First-principles data

When one H2O molecule in vitreous SiO₂ (at one cell's bottleneck, in a ring of 11 Si and 11 O atoms, centred 2.18 Å from the nearest atom of the undisturbed glass, closest contact H to O 1.71 Å) is calculated with rev-vdW-DF2 on r2SCAN+rVV10 geometries (remark: the same calculation in r2SCAN+rVV10 missed its lab check on average over such films; a learned potential made the glass; a lower path may be missing; the top is approximate, as no saddle converged), the activation energy of permeability (peak of the lowest-barrier path across the glass, gas-phase reference) is 0.30 eV and the diffusion barrier (highest point on the lowest-barrier path through the glass, relative to the lowest-energy site) is 0.80 eV.